Cu4GeO4 (P42/nmc, tetragonal) by r2SCAN+U -> mass per unit volume 4.45 g/cm³, energy relative to the most stable decomposition products 142 meV atom⁻¹
RbTlCdTe3 (Cc, monoclinic) by r2SCAN+rVV10 -> mass per unit volume 5.58 g/cm³, energy relative to the most stable decomposition products 26 meV atom⁻¹, cohesion energy 2.61 eV/atom
PbCeTeO6 (P212121) by GGA-PBEsol -> mass per unit volume 7.32 g/cm³, energy relative to the most stable decomposition products 53 meV atom⁻¹
Ca2BeSi3 (P6/mmm, hexagonal) by r²SCAN -> mass per unit volume 2.45 g/cm³, energy relative to the most stable decomposition products 7 meV atom⁻¹, cohesion energy 4.13 eV/atom, density of states at the Fermi level 0.29 per eV per atom
DySb3Se6 (P21/m, monoclinic) by r2SCAN+rVV10 -> mass per unit volume 6.19 g/cm³
Hf2CoCuSn2 (Pmn21, orthorhombic) by r²SCAN -> mass per unit volume 11.09 g/cm³, energy relative to the most stable decomposition products 157 meV atom⁻¹, cohesion energy 4.93 eV/atom, density of states at the Fermi level 0.56 per eV per atom
RbLaSiO4 (P212121, orthorhombic) by r²SCAN -> mass per unit volume 5.18 g/cm³, energy relative to the most stable decomposition products 2 meV atom⁻¹, cohesion energy 6.11 eV/atom
Nb6V3O11 (P-3m1, trigonal) by r2SCAN+U -> mass per unit volume 6.20 g/cm³, energy relative to the most stable decomposition products 42 meV atom⁻¹, density of states at the Fermi level 0.09 per eV per atom
LiCa2Ni3H9 (P-3m1, trigonal) by GGA-PBEsol -> mass per unit volume 3.82 g/cm³, energy relative to the most stable decomposition products -8 meV atom⁻¹, density of states at the Fermi level 0.17 per eV per atom
Y3Cu3O8 (Cmc21, orthorhombic) by r2SCAN+U -> mass per unit volume 5.15 g/cm³
Mg4RhPd6As6 (Im-3m) by r²SCAN -> mass per unit volume 7.67 g/cm³, energy relative to the most stable decomposition products 27 meV atom⁻¹, cohesion energy 3.76 eV/atom, density of states at the Fermi level 0.34 per eV per atom
MgAl3(NO2)F12 (R-3m, rhombohedral) by r2SCAN+rVV10 -> mass per unit volume 2.63 g/cm³, energy relative to the most stable decomposition products 17 meV atom⁻¹, cohesion energy 4.97 eV/atom
Ba4As3 (I-43d, cubic) by r2SCAN+rVV10 -> mass per unit volume 5.28 g/cm³, energy relative to the most stable decomposition products 42 meV atom⁻¹, cohesion energy 3.91 eV/atom, density of states at the Fermi level 1.16 per eV per atom
calcite-type NaNO3 by r²SCAN -> mass per unit volume 2.33 g/cm³, energy relative to the most stable decomposition products -252 meV atom⁻¹, cohesion energy 3.86 eV/atom; vs experiment: density 2.3 g/cm³ (soda nitre), cohesive energy 1795.4 kJ/mol (298 K)
Li2H (R-3m, rhombohedral) by optB86b-vdW -> mass per unit volume 0.71 g/cm³, energy relative to the most stable decomposition products 47 meV atom⁻¹, density of states at the Fermi level 0.19 per eV per atom
K2Mg2Zn15 (R-3m) by r²SCAN -> mass per unit volume 5.58 g/cm³, energy relative to the most stable decomposition products 107 meV atom⁻¹, cohesion energy 1.44 eV/atom, density of states at the Fermi level 0.34 per eV per atom
MoO2F (I4/m, tetragonal) by r2SCAN+U -> mass per unit volume 4.48 g/cm³, energy relative to the most stable decomposition products 43 meV atom⁻¹
Mg3BeTe4 (P-43m, cubic) by r2SCAN+rVV10 -> mass per unit volume 4.04 g/cm³, energy relative to the most stable decomposition products 42 meV atom⁻¹, cohesion energy 3.26 eV/atom
WMoS4 (P-6m2, hexagonal) by vdW-DF-cx -> mass per unit volume 6.39 g/cm³, energy relative to the most stable decomposition products 0 meV atom⁻¹
Sc2Ti (P6/mmm, hexagonal) by optB86b-vdW -> mass per unit volume 3.69 g/cm³, energy relative to the most stable decomposition products 143 meV atom⁻¹, density of states at the Fermi level 1.68 per eV per atom
Sc20Zr7N26 (R3m, rhombohedral) by GGA-PBEsol -> mass per unit volume 5.17 g/cm³, energy relative to the most stable decomposition products 1 meV atom⁻¹, density of states at the Fermi level 0.19 per eV per atom
Zr2BeBN (P-6m2, hexagonal) by r²SCAN -> mass per unit volume 5.99 g/cm³, energy relative to the most stable decomposition products 245 meV atom⁻¹, cohesion energy 6.19 eV/atom, density of states at the Fermi level 0.31 per eV per atom
ScZr3Ru4 (Pmm2) by r²SCAN -> mass per unit volume 8.52 g/cm³, energy relative to the most stable decomposition products 338 meV atom⁻¹, density of states at the Fermi level 0.43 per eV per atom
Ba2BiCdO6 (R-3, rhombohedral) by r²SCAN -> mass per unit volume 7.43 g/cm³, energy relative to the most stable decomposition products 62 meV atom⁻¹, cohesion energy 4.28 eV/atom, density of states at the Fermi level 0.43 per eV per atom